First-principles data

When cubic Cr(110) on a tetragonal AgGaSe2(101) substrate is calculated with r2SCAN+rVV10, the minimum interfacial distance is 2.41 angstrom and the interface dipole is -0.603 eV.